Calculated properties

We ran PBEsol on the (010) facet of AlCu (P21/m) (film thickness 8.0 Å) and found that its density of states within about 0.2 eV of the Fermi level is 0.327 states/eV per atom.

We ran r²SCAN on a film with its surfaces parallel to the (001) planes of CuSn2 (roughly 12 angstroms thick) and found that its density of states within about 0.2 eV of the Fermi level is 0.476 states/eV per atom.